Simulation summary

NbS2 (C2/m) | PBEsol+DMFT | largest screened d-shell local moment in the paramagnetic phase 0.161 Bohr magnetons | largest instantaneous d-electron local moment 1.675 Bohr magnetons | quasiparticle mass renormalisation 1.117
CdSiN2 (I-42d), -2.25% biaxial strain in the (001) plane, other dimensions held | WC | theoretical E_g (direct) 2.471 eV
ordered Cd0.6Hg0.4S (R3m) | r2SCAN meta-GGA | volume 26 Å³/atom
Cu3VSSe3 (R3m) | DFT (PBEsol) | K_0 44 GPa
LaCuGa2 (R-3m) | HSE03 | volume 21 Å³/atom
CuIn2AsSe2 (I-4m2) | PET-OMAD-S (machine-learned potential) | ΔE_f -0.3 eV atom⁻¹
SrCaY2Au4Zn4 (C2/m), +2.4% biaxial strain in the (001) plane | r2SCAN+D3(BJ)-ATM (remark: doubtful: the average over energy may be far from the value at the Fermi level itself, and can even change the other way) | electronic density of states near the Fermi level (within about 0.4 eV) 0.581 states/eV per atom
Ti3Co2Ga (P4/mmm) | DFT (PBEsol) | electronic density of states near the Fermi level (within about 0.2 eV) 1.034 states/eV per atom | G_VRH 51.30 GPa | E_VRH 139.1 GPa | single-crystal elastic constant C11 207.8 GPa | single-crystal elastic constant C12 149.5 GPa | single-crystal elastic constant C13 123.4 GPa